With r²SCAN+rVV10, we obtain for a (130) slab of CdSe$_3$Th (Cmcm) a surface formation energy of 0.7 J m-2.
Calculations on a (20$\bar{2}$1) slab of Al$_9$Ir$_2$La (P6/mmm) with DFT (r2SCAN) yield a surface formation energy of 1.2 J m-2.
With r²SCAN+rVV10, we obtain for the (110) surface of GdCuHg16Be2Se20 (P-4) a surface formation energy of 0.4 J m-2.
Calculations on a (210) slab of cobalt monophosphide (Pnma) with DFT (r2SCAN) yield a surface formation energy of 1.2 J m-2.
With r²SCAN+rVV10, we obtain for a (10$\bar{1}$2) slab of BaS$_4$Zn$_3$ (P3$_1$21) a surface formation energy of 0.7 J m-2.
Calculations on a (001) slab of Mn$_4$Sn$_3$ (Pnma) with DFT (r2SCAN) yield a surface formation energy of 1.0 J m-2.
With DFT (r2SCAN), we obtain for a (100) slab of Ag$_4$Cd$_7$IIn$_4$LiSe$_{15}$ (P1) a surface formation energy of 0.3 J m-2.
With DFT (r2SCAN), we obtain for a (010) slab of Cu$_2$Hf$_3$Ir$_3$Sb$_3$Sc$_2$Sn$_2$ (Imm2) a surface formation energy of 1.6 J m-2.
Calculations on a (110) slab of Au$_2$Ti (I4/mmm) with DFT (r2SCAN) yield a surface formation energy of 1.3 J m-2.
With DFT (r2SCAN), we obtain for a (01$\bar{1}$5) slab of Cu$_3$Mg$_2$Pt (R$\bar{3}$m) a surface formation energy of 1.5 J m-2.
With DFT (r2SCAN), we obtain for a (100) slab of GdN$_3$W (Pna2$_1$) a surface formation energy of 1.3 J m-2.
With r²SCAN+rVV10, we obtain for a (110) slab of Ac$_6$AgS$_4$ (I4/mmm) a surface formation energy of 0.8 J m-2.
Calculations on the (111) surface of Dy3SbO6 (I213) with DFT (r2SCAN) yield a surface formation energy of 0.8 J m-2.
Calculations on the (131) surface of W4BeB4 (Cmcm) with DFT-PBEsol yield a surface formation energy of 2.6 J m-2.
With r²SCAN+rVV10, we obtain for a (010) slab of SbTe$_2$Zn$_3$ (Imm2) a surface formation energy of 0.4 J m-2.
With r²SCAN+rVV10, we obtain for a (100) slab of Sb$_2$Se$_5$Te (Cmcm) a surface formation energy of 0.2 J m-2.
With DFT (r2SCAN), we obtain for the (010) surface of PaVO5 (P21/c) a surface formation energy of 0.7 J m-2.
Calculations on a (010) slab of CaCoSi$_2$ (Cmcm) (spin-paired calculation) with DFT (r2SCAN) yield a surface formation energy of 1.1 J m-2.
With DFT (r2SCAN), we obtain for a (0001) slab of Al$_2$InO$_6$Sc (R3) (remark: may be polar) a surface formation energy of 1.8 J m-2.
Calculations on a (101) slab of Lu$_2$O$_7$Sc$_3$ (C2/m) with DFT-PBEsol yield a surface formation energy of 1.3 J m-2.
With r²SCAN+rVV10, we obtain for a (110) slab of AlIn$_7$S$_8$ (Pm) a surface formation energy of 0.6 J m-2.
Calculations on a (100) slab of OSc$_4$Sn (C2/c) with DFT (r2SCAN) yield a surface formation energy of 1.1 J m-2.
Calculations on a (30$\bar{1}$) slab of Al$_7$Ti$_3$ (C2/m) with DFT (r2SCAN) yield a surface formation energy of 1.8 J m-2.
With DFT (r2SCAN), we obtain for the (0001) surface of Nb12InSi4C6Bi (P-6) a surface formation energy of 1.4 J m-2.
With DFT (r2SCAN), we obtain for the (110) surface of Cs2SnO3 (Cmcm) a surface formation energy of 0.3 J m-2.
Calculations on a (010) slab of Al$_4$Ga$_3$Sb$_7$ (Imm2) with DFT (r2SCAN) yield a surface formation energy of 0.6 J m-2.
With DFT (r2SCAN), we obtain for a (001) slab of Ba$_2$O$_5$Ti (P2$_1$2$_1$2$_1$) a surface formation energy of 0.6 J m-2.
With DFT (r2SCAN), we obtain for a (001) slab of Cd$_8$Cu$_{16}$RuS$_{24}$Si$_7$Te$_8$ (Cm) a surface formation energy of 0.4 J m-2.
With r²SCAN+rVV10, we obtain for a (01$\bar{1}$3) slab of As$_2$In$_2$TeZn (P3m1) a surface formation energy of 0.7 J m-2.
With r²SCAN+rVV10, we obtain for a (010) slab of K$_2$PdSb$_2$ (Cmcm) a surface formation energy of 0.3 J m-2.
Calculations on a (010) slab of Ag$_5$BiCs$_{12}$CuTe$_{24}$V$_5$ (F222) with r²SCAN+rVV10 yield a surface formation energy of 0.2 J m-2.
With DFT (r2SCAN), we obtain for a (113) slab of B$_3$ScW$_2$ (Cmcm) a surface formation energy of 2.8 J m-2.